First-principles data

Q: What does r²SCAN give for La2Ni3RuSn4 [P-4m2]?
A: The ωp is 3.45 eV, the rms electron group velocity at EF is 4.14 ×10⁵ m/s, the ρλ is 18.0 ×10⁻¹⁶ Ω m², the smallest principal plasma frequency is 2.21 eV, the maximum plasma frequency is 3.93 eV and the product of resistivity and electron mean free path along the most favourable axis is 13.9 ×10⁻¹⁶ Ω m².

Q: What does r²SCAN give for P4Y3Zr [Cmmm]?
A: The ωp is 4.05 eV, the rms electron group velocity at EF is 8.05 ×10⁵ m/s, the ρλ is 24.3 ×10⁻¹⁶ Ω m², the smallest principal plasma frequency is 3.98 eV, the maximum plasma frequency is 4.13 eV and the product of resistivity and electron mean free path along the most favourable axis is 23.6 ×10⁻¹⁶ Ω m².

Task: estimate the r²SCAN result for Zr3Rh2Au [P4/mmm].
Answer: ωp 5.11 eV, rms electron group velocity at EF 4.50 ×10⁵ m/s, ρλ 9.01 ×10⁻¹⁶ Ω m², smallest principal plasma frequency 2.80 eV, maximum plasma frequency 5.94 eV and product of resistivity and electron mean free path along the most favourable axis 6.80 ×10⁻¹⁶ Ω m²

Q: What does r2SCAN+rVV10 give for La6GeSb2Se3 [C2/m]?
A: The ωp is 3.31 eV, the rms electron group velocity at EF is 6.16 ×10⁵ m/s, the ρλ is 28.2 ×10⁻¹⁶ Ω m², the smallest principal plasma frequency is 3.25 eV, the maximum plasma frequency is 3.39 eV and the product of resistivity and electron mean free path along the most favourable axis is 26.9 ×10⁻¹⁶ Ω m².

Q: What does r²SCAN give for Ru5SiV4 [P4/mmm]?
A: The ωp is 4.22 eV, the rms electron group velocity at EF is 3.26 ×10⁵ m/s, the ρλ is 10.4 ×10⁻¹⁶ Ω m², the smallest principal plasma frequency is 2.50 eV, the maximum plasma frequency is 4.86 eV and the product of resistivity and electron mean free path along the most favourable axis is 8.10 ×10⁻¹⁶ Ω m².

Q: What does r²SCAN give for Co3Sn2 [R-3m]?
A: The ωp is 3.91 eV, the rms electron group velocity at EF is 4.54 ×10⁵ m/s, the ρλ is 18.4 ×10⁻¹⁶ Ω m², the smallest principal plasma frequency is 3.65 eV, the maximum plasma frequency is 4.04 eV and the product of resistivity and electron mean free path along the most favourable axis is 18.4 ×10⁻¹⁶ Ω m².

Q: What does r²SCAN give for ordered Zr0.5Ti0.5Sb0.5P0.5 [P-3m1]?
A: The ωp is 2.34 eV, the rms electron group velocity at EF is 3.56 ×10⁵ m/s, the ρλ is 35.1 ×10⁻¹⁶ Ω m², the smallest principal plasma frequency is 2.09 eV, the maximum plasma frequency is 2.46 eV and the product of resistivity and electron mean free path along the most favourable axis is 31.0 ×10⁻¹⁶ Ω m².

Task: estimate the r²SCAN result for AmO6Ra2Re [Fm-3m].
Answer: ωp 1.36 eV, rms electron group velocity at EF 2.19 ×10⁵ m/s and ρλ 62.5 ×10⁻¹⁶ Ω m²

Task: estimate the r²SCAN result for thulium [Fm-3m].
Answer: ωp 4.39 eV, rms electron group velocity at EF 3.84 ×10⁵ m/s and ρλ 10.0 ×10⁻¹⁶ Ω m²

Q: What does r²SCAN give for Ac2Sc2Ge2C [I4/mmm]?
A: The ωp is 1.31 eV, the rms electron group velocity at EF is 4.83 ×10⁵ m/s, the ρλ is 147 ×10⁻¹⁶ Ω m², the smallest principal plasma frequency is 1.25 eV, the maximum plasma frequency is 1.34 eV and the product of resistivity and electron mean free path along the most favourable axis is 143 ×10⁻¹⁶ Ω m².

Q: What does r²SCAN give for HfIn4Rh5 [P4/mmm]?
A: The ωp is 3.61 eV, the rms electron group velocity at EF is 3.95 ×10⁵ m/s, the ρλ is 16.6 ×10⁻¹⁶ Ω m², the smallest principal plasma frequency is 2.52 eV, the maximum plasma frequency is 4.04 eV and the product of resistivity and electron mean free path along the most favourable axis is 12.6 ×10⁻¹⁶ Ω m².

Q: What does r²SCAN give for Cu2LaZn [R3m]?
A: The ωp is 5.01 eV, the rms electron group velocity at EF is 4.79 ×10⁵ m/s, the ρλ is 10.4 ×10⁻¹⁶ Ω m², the smallest principal plasma frequency is 3.72 eV, the maximum plasma frequency is 5.54 eV and the product of resistivity and electron mean free path along the most favourable axis is 8.99 ×10⁻¹⁶ Ω m².

Task: estimate the r²SCAN result for hexagonal close-packed europium.
Answer: ωp 1.63 eV, rms electron group velocity at EF 1.78 ×10⁵ m/s, ρλ 38.4 ×10⁻¹⁶ Ω m², smallest principal plasma frequency 1.29 eV, maximum plasma frequency 1.78 eV and product of resistivity and electron mean free path along the most favourable axis 35.4 ×10⁻¹⁶ Ω m²

Q: What does r²SCAN give for CoFeMnSb [F-43m]?
A: The ωp is 4.01 eV, the rms electron group velocity at EF is 4.11 ×10⁵ m/s, the ρλ is 13.7 ×10⁻¹⁶ Ω m² and the transport spin polarisation is 93 %.

Task: estimate the r²SCAN result for Zr3NiIr2Zn2In [Amm2].
Answer: ωp 3.09 eV, rms electron group velocity at EF 3.32 ×10⁵ m/s, ρλ 18.9 ×10⁻¹⁶ Ω m², smallest principal plasma frequency 2.47 eV, maximum plasma frequency 4.04 eV and product of resistivity and electron mean free path along the most favourable axis 12.1 ×10⁻¹⁶ Ω m²

Q: What does r²SCAN give for BiPd8 [I4/mmm]?
A: The ωp is 4.40 eV, the rms electron group velocity at EF is 3.33 ×10⁵ m/s, the ρλ is 10.2 ×10⁻¹⁶ Ω m², the smallest principal plasma frequency is 4.30 eV, the maximum plasma frequency is 4.59 eV and the product of resistivity and electron mean free path along the most favourable axis is 10.1 ×10⁻¹⁶ Ω m².

Task: estimate the r²SCAN result for CaNi2Sn2 [I4/mmm].
Answer: ωp 5.17 eV, rms electron group velocity at EF 5.85 ×10⁵ m/s, ρλ 11.1 ×10⁻¹⁶ Ω m², smallest principal plasma frequency 5.09 eV, maximum plasma frequency 5.20 eV and product of resistivity and electron mean free path along the most favourable axis 10.4 ×10⁻¹⁶ Ω m²

Q: What does r²SCAN give for Al2Ba2Pd [R-3m]?
A: The ωp is 3.05 eV, the rms electron group velocity at EF is 4.38 ×10⁵ m/s, the ρλ is 27.2 ×10⁻¹⁶ Ω m², the smallest principal plasma frequency is 1.79 eV, the maximum plasma frequency is 3.52 eV and the product of resistivity and electron mean free path along the most favourable axis is 22.2 ×10⁻¹⁶ Ω m².

Q: What does r²SCAN give for GaOSY3 [P21/m]?
A: The ωp is 2.45 eV, the rms electron group velocity at EF is 4.12 ×10⁵ m/s, the ρλ is 35.0 ×10⁻¹⁶ Ω m², the smallest principal plasma frequency is 1.56 eV, the maximum plasma frequency is 2.93 eV and the product of resistivity and electron mean free path along the most favourable axis is 27.7 ×10⁻¹⁶ Ω m².

Task: estimate the r²SCAN result for Fe2Mg3Sc2 [Cmmm].
Answer: ωp 3.56 eV, rms electron group velocity at EF 4.89 ×10⁵ m/s, ρλ 21.4 ×10⁻¹⁶ Ω m², smallest principal plasma frequency 1.17 eV, maximum plasma frequency 4.48 eV and product of resistivity and electron mean free path along the most favourable axis 14.0 ×10⁻¹⁶ Ω m²

Task: estimate the r²SCAN result for perovskite CaO3Rh [Pnma].
Answer: ωp 1.66 eV, rms electron group velocity at EF 1.84 ×10⁵ m/s, ρλ 37.0 ×10⁻¹⁶ Ω m², smallest principal plasma frequency 1.57 eV, maximum plasma frequency 1.71 eV and product of resistivity and electron mean free path along the most favourable axis 34.2 ×10⁻¹⁶ Ω m²

Q: What does r²SCAN give for Sr2Mg3Ga2 [C2/m]?
A: The ωp is 4.04 eV, the rms electron group velocity at EF is 5.83 ×10⁵ m/s, the ρλ is 18.8 ×10⁻¹⁶ Ω m², the smallest principal plasma frequency is 2.98 eV, the maximum plasma frequency is 4.77 eV and the product of resistivity and electron mean free path along the most favourable axis is 14.9 ×10⁻¹⁶ Ω m².

Q: What does r²SCAN give for Cd2GaPt [P63/mmc]?
A: The ωp is 5.89 eV, the rms electron group velocity at EF is 11.6 ×10⁵ m/s, the ρλ is 17.1 ×10⁻¹⁶ Ω m², the smallest principal plasma frequency is 3.15 eV, the maximum plasma frequency is 6.86 eV and the product of resistivity and electron mean free path along the most favourable axis is 12.8 ×10⁻¹⁶ Ω m².

Task: estimate the r²SCAN result for HfKRhS3 [P21/m].
Answer: ωp 1.92 eV, rms electron group velocity at EF 3.36 ×10⁵ m/s, ρλ 46.1 ×10⁻¹⁶ Ω m², smallest principal plasma frequency 0.24 eV, maximum plasma frequency 3.27 eV and product of resistivity and electron mean free path along the most favourable axis 16.2 ×10⁻¹⁶ Ω m²